Calculated properties

ReMn2B (Cmcm), transition: Néel; r2SCAN; energy of the spin-disordered state relative to the magnetically ordered state 134 meV per spin; ratio of spin-disordered to spin-ordered local moment magnitude 88 %; pressure of the spin-disordered paramagnetic state relative to the magnetically ordered state -4.4 GPa